Computed values

Formula & Case & Functional & Remark & Result \\
\hline
amorphous HfO$_{2}$ with 6.7 OH per 100 Å² of surface & reaction O-H* + ZnEt2 → O-ZnEt* + C2H6 (ZnEt2 = diethylzinc) at a full inhibitor layer of (dimethylamino)trimethylsilane (bound by SiMe3(NMe2) + H* → SiC3H9* + C2H7N; 2.5 per nm²), simulation cell cross-section 1.19 nm² & HSE06-D3(BJ)//r²SCAN+rVV10 & not checked against measurements; one patch of a glass that a learned potential made & transition-state energy (relative to the separated reactants) -0.09 eV; activation barrier (from the adsorbed state) 0.57 eV; shift of the transition-state energy by the inhibitor (inhibited less uninhibited surface, each at its best site) 0.36 eV; reaction energy (from the separated reactants to the adsorbed products) -1.91 eV; reaction energy (from the separated reactants to the separated products) -1.67 eV \\
pristine TiN(100) & reaction Ru(tmm)(CO)3 → Ru(tmm)(CO)2* + CO* (Ru(tmm)(CO)3 = tricarbonyl(trimethylenemethane)ruthenium) at a full inhibitor layer of (dimethylamino)dimethyl(octyl)silane (bound by SiMe2(nOct)(NMe2) → SiC12H28N* + ½ H2; 1.1 per nm²), simulation cell cross-section 1.78 nm² & optB88-vdW//r²SCAN+rVV10 & not checked against measurements; other bonds change too & reaction energy (from the separated reactants to the adsorbed products) -0.60 eV \\
methylated amorphous SiO$_{2}$ with 2.8 Si-CH$_{3}$/nm² and 1.4 OH/nm² (model of SiOCH) & reaction O-H* + Cu(dmap)2 → O-Cu(dmap)* + Hdmap (Cu(dmap)2 = bis(1-dimethylamino-2-propoxo)copper), surface cell area 1.45 nm², p = 10 Pa & transition-state theory on HSE06-D3(BJ)//r²SCAN+rVV10 & r2SCAN+rVV10 missed its lab check on sticking probabilities; one patch of a glass that a learned potential made; the slab may have a lower form & Arrhenius activation energy of the reaction from the adsorbed state (250 °C) 0.50 eV; log10 of the rate constant of the reaction from the adsorbed state in s⁻¹ (250 °C) 7.9; log10 of the reverse rate constant in s⁻¹ (250 °C) 11.4; log10 of the reaction probability per collision (250 °C) 0.0 \\
clean W(110) & reaction WOCl4 → WOCl3* + Cl* at a full inhibitor layer of butanethiol (bound by BuSH → C4H9S* + ½ H2; 6.1 per nm²), simulation cell cross-section 1.48 nm² & r²SCAN+rVV10 & not checked against measurements; the inhibitors move aside, over an unknown barrier; the top may be a constrained point on the way into the layer; the top of the way in, as none of the reaction's own was located & transition-state energy (relative to the separated reactants) 1.92 eV \\